First-principles data

| Crystal | Case | Theory | Remark | Result |
|---|---|---|---|---|
| 6.25 cat% La-doped polar orthorhombic HfO2 (Pca21) with charge-compensating vacancies on 1.56% of the oxygen sites and dopants sequentially filling neighboring cation layers perpendicular to the c axis | stress-free, Hf30La2O63 cell, uniform polarization reversal with oxygen crossing the cation planes, through Pbcm | r²SCAN+rVV10 | this method missed its lab check; real films switch at far lower fields | Ec (intrinsic, max. path slope, forward) 16.3 MV/cm; intrinsic coercive field from the maximum slope of the switching path, backward 16.3 MV/cm |
| gas-phase reaction CuO → Cu + O | - | a collision-limit estimate on ωB97M-V//PBE0-D3(BJ) with Lindemann falloff | not checked against measurements | log10 of the upper-bound rate coefficient in s⁻¹ (300 °C, 100 Pa N2 buffer gas) -18.7 |
| V_O at the 180° domain wall parallel to (100) in the polar orthorhombic Pca2₁ phase of HfO2 | with the tetragonal pattern reversed and the polar layers in register, charge 0, defect at (0.25, 0.75, 0.25) of the non-polar parent's cell, 3-fold O site, one defect per 51 Å² of wall, wall moving with oxygen crossing the cation plane | r²SCAN on r²SCAN+rVV10 geometries | not checked against measurements | DW migration barrier, defect-free, same wall area 0.090 eV |
| Al substituting for Hf at the 180° domain wall on (010) in ferroelectric orthorhombic (Pca2_1) HfO2 | with the tetragonal pattern reversed and the polar layers in register, which is locally Pbca, charge -1, defect at (0, 0, 0) of the non-polar parent's cell, one defect per 53 Å² of wall, wall moving with oxygen staying in its cation tetrahedron | r²SCAN on r²SCAN+rVV10 geometries | not checked against measurements | DW migration barrier, defect-free, same wall area 2.063 eV |
| gas-phase dissociative ionization e⁻ + Mo(MeCp)(CO)2 → Mo(MeCp)(CO) + CO⁺ + 2 e⁻ | - | B2GP-PLYP-D3(BJ)//ωB97X-D3(BJ) | not checked against measurements; a ground state's spin is unsure; spin-contaminated | minimum energy thermochemically required for the reaction at 0 K 16.24 eV |
| perfect crystal of CsCl-type IrAl | pulled normal to (111) at 0 K with the lateral lattice held and no shear, in its smallest cell, which allows no slip | RPBE | not checked against measurements | ideal strength in tension, taken as the highest normal stress 30.7 GPa |
| isolated neutral B–Lu atom pair | lowest electronic state found, spin-unrestricted | scalar-relativistic MP2 | less sure, as one determinant describes the pair poorly; unlike r2SCAN's | net number of unpaired electrons at 2 Å 4 |
| low-density a-InGaZnO4 model with ρ = 5.24 g·cm⁻³ | O atom (bonded to 2 In and 1 Zn; 3.51 Å from the defect) at an O vacancy (charge 0; the missing O was bonded to 1 In, 1 Ga and 1 Zn; nearest metals In at 1.4 Å, Ga at 1.4 Å, Zn at 2.6 Å, Zn at 3.4 Å and Zn at 3.5 Å) | HSE06 on r²SCAN geometries | such values missed their lab check; a learned potential made the glass | C_Q (e²qQ/h) of ¹⁷O 4.72 MHz |
| gas-phase dissociative ionization e⁻ + HfCl(OMe)2 → HfCl(OMe) + OCH3⁺ (rearranged) + 2 e⁻ | - | B2GP-PLYP-D3(BJ)//ωB97X-D3(BJ) | not checked against measurements; the spin-orbit correction may lower a closed shell slightly too much | minimum energy thermochemically required for the reaction at 0 K 12.27 eV |
| transition state of the gas-phase oxidative addition Rh(acac)(cod) + H2 → RhH2(acac)(cod) | singlet path; acac: acetylacetonate, cod: 1,5-cyclooctadiene | ωB97X-D3(BJ) | - | breaking H–H bond length 1.17 Å; Mayer bond index of the cleaving H–H bond 0.36; Rh-H distance (shorter forming bond) 1.57 Å; Rh-H Mayer bond order (shorter forming bond) 0.62; Rh-H distance (longer forming bond) 1.61 Å; Rh-H Mayer bond order (longer forming bond) 0.61 |
| single arsenic atom substituted into the rhodium lattice 4.0 Å beneath the (110) face | - | rev-vdW-DF2 | this method missed its lab check on pure metals | reaction energy of As-for-Rh substitution by AsH3 gas, with 3/2 H2(g) and solid Rh as by-products -0.98 eV; energy of segregation from the corresponding site 5.2 Å deep to this site (negative if favorable) -0.03 eV |
| dissociation of adsorbed CCHCH2CCCH2CH2CO into adsorbed CCHCHCCCH2CH2CO and H on Ru(0001) | - | harmonic transition-state theory on rev-vdW-DF2 | this method missed its lab check on barriers | log10 of the forward rate constant in s⁻¹ at 200 °C 8.9; log10 of the forward rate constant in s⁻¹ at 300 °C 9.7; log10 of the forward rate constant in s⁻¹ at 400 °C 10.3; common logarithm of the rate constant of the back reaction in s⁻¹ per site, at 300 °C and unit coverages 6.2 |
| hydroxylated α-cristobalite SiO2(101) (4.9 OH/nm², single silanols) | etch step (*O)3Ge(OH) + HF(g) → (*O)3GeF + H2O(g) (HF replacing OH; Ge in place of the reacting Si atom), 1.63 nm² cell | HSE06-D3(BJ)//r²SCAN+rVV10 | r2SCAN+rVV10 missed its lab check on barriers | Ea (from the adsorbed state) 1.01 eV; TS energy relative to isolated reactants 0.39 eV; activation energy of the reverse reaction starting from the adsorbed products 1.16 eV |
| initially bare RuO2(110) after substitution of 7.7 O per nm², each by 2 Cl | 1.18 nm² cell | r²SCAN+rVV10 | a rebuilt layer, which a real surface needn't reach; its electronic state is in doubt | no. of broken back bonds (whole cell) 3 |
| a single Cu adatom on Cu(111) under 1.5% of biaxial compression | - | transition-state theory on RPBE with r²SCAN+rVV10's prefactor | not checked against measurements; only a scale, as the barrier is under 3 kT | jump rate per path along the easiest diffusion direction at 25 °C 3.1e+11 s⁻¹; jump rate per path along the easiest diffusion direction at 100 °C 4.5e+11 s⁻¹; jump rate per path along the easiest diffusion direction at 250 °C 6.9e+11 s⁻¹; jump rate per path along the easiest diffusion direction at 400 °C 8.7e+11 s⁻¹ |
| the reaction CH3CHCH3* → CH3CCH3* + H* on Co/Si-terminated CoSi(100) | - | rev-vdW-DF2 | - | length of the breaking C-H bond in the transition state 1.78 Å; abs(ν_imag) at the TS, rigid slab 615 cm⁻¹; net Bader charge on the adsorbate in the activated complex -0.78 e; ZPE correction to the forward barrier -0.13 eV |
| the reaction MoO2(acac)2* → MoO2(CH3C(O)CC(CH3)O)(acac)* + H* on Mo(110) precovered with 11.4 Si per nm² | 1.75 nm² cell, acac: acetylacetonate | RPBE//rev-vdW-DF2 | the barrier may be too high, as the path starts above the reactants' lowest state; it binds differently on the clean surface | ΔETS relative to the clean surface (gas-phase reference for both) 3.78 eV |
| (2×1) phase of H-covered Si(001) | reaction H* + H* → H2(g) (recombinative desorption; both atoms leave one Si atom) with both atoms from the first of two neighbouring top atoms that aren't dimerised (SiH-H and GeH-H), 2.36 nm² cell | transition-state theory on RPBE//r²SCAN+rVV10 | r2SCAN+rVV10 missed its lab check on barriers | lg(k/s⁻¹) at 400 °C 0.0; lg(k/s⁻¹) at 600 °C 3.1; lg(k/s⁻¹) at 800 °C 5.1; lg(k/s⁻¹) at 1000 °C 6.4 |
| aqueous Ga(OH)2(H2O)-AsH2 + OH⁻ reaction (Ga–As cleavage, GaAs cluster model) | 6 further explicit waters, etchant at 1 mol/L, hydrolysis | ωB97M-V/C-PCM//B3LYP-D4 | this method missed its lab check; the change with temperature is unreliable; rough, as its top isn't a saddle; the metal has fewer neighbors than in many solids, so may react far more easily than its film; the metal may hold too few waters; ωB97M-V's barriers on metals are below measured ones | base-10 logarithm of the per-bond Eyring rate in s⁻¹ at 80 °C and an etchant concentration of 1 mol L⁻¹ 1.4 |
| In-Ga-Zn oxide (amorphous, 1:4:1 metal atomic ratio) | O atom (bonded to 4 Ga at 1.95 to 2.12 Å), defect-free, quenched sample 2 | HSE06 on r²SCAN geometries | such values missed their lab check; a learned potential made the glass | C_Q (e²qQ/h) of ¹⁷O 3.25 MHz |
| the gas-phase ion-pair formation e⁻ + AlH2(NH3) → AlH2⁻ + NH3⁺ + e⁻ | - | CCSD(T)//ωB97X-D3(BJ) | not checked against measurements | minimum energy thermochemically required for the reaction at 0 K 10.01 eV |
| gas-phase reaction Hf(CH3O)(MeCp)2(CH3) + Si(NH2)4 → Hf(NHSi(NH2)3)(CH3O)(MeCp)(CH3) + MeCpH | second reactant: a molecular model of an amino group; surface modeled: silicon nitride; MeCpH: 1-methylcyclopentadiene | ωB97X-D3(BJ) | the new group bends back onto the metal, which a surface may not allow | d(Hf–N) of the new bond in the first product 2.11 Å; Mayer bond order (MBO) of the newly formed Hf–N bond in the first product 0.91; Hirshfeld charge of Hf in the first product 0.62 e |
| the aqueous equilibrium [Ge(H2O)4]²⁺ + Cl⁻ ⇌ [GeCl(H2O)2]⁺ + 2 H2O | - | ωB97M-V/SMD//B3LYP-D4 with 12 explicit outer waters | this method missed its lab check; the method's mean absolute error on like measurements is 1.8 log units | common logarithm of the equilibrium binding constant at 25 °C 3.5; ΔG°_rxn(25 °C) -19.8 kJ/mol |
| adsorbate-free Co(0001) | surface Co atom (bonded to 9 Co, and to Cl and Mo of the adsorbate; 0.1 Å above the adsorbate-free surface's top heavy atom) beside reacted MoO2Cl2 (split into ClMoO2 (on Co) and Cl (on Co)), coverage 1.19 per nm² | r²SCAN ΔSCF on r²SCAN+rVV10 geometries | its lab check passed, but had no case like this; other products may be lower; about the mean of a spin-split line | XPS chemical shift of Co 2p3/2 from the substrate component -0.13 eV; initial-state contribution to the Co 2p3/2 core-level shift relative to the substrate peak -0.15 eV; Co 2p3/2 final-state shift vs. the substrate line 0.02 eV |